substrate-free ultrathin film of anatase-type TiO₂ (parent space group I41/amd, (100) orientation, 3 cation layers), bare by r2SCAN+rVV10 (remark: not checked against measurements; it may have no barrier to the lower form; only metastable) → in-plane surface stress τ in the direction of the 3.77 Å cell vector (positive in tension) 2.67 N/m, transverse surface stress (90° to the 3.77 Å cell axis, tensile > 0) 0.67 N/m, shear surface stress abs(f_12) (axis 1 along the 3.77 Å lattice vector) 0.00 N/m